Computed values

Ga2O3, Cl migration by the vacancy mechanism, β-phase, on O's site, paired with a vacancy of O, charge +3 by DFT (r2SCAN) (remark: The guest and the vacancy have formal charges of one sign, so they may repel, and be kept together only by the definition; this method missed its lab check) → ΔE_m ([0 1 0] direction) 1.92 eV
ordered CdTe0.75S0.25(010) slab [No. 25], CdTe termination above CdS, from the bulk band edges by hybrid DFT (HSE06) → E_vac − E_VBM 5.8 eV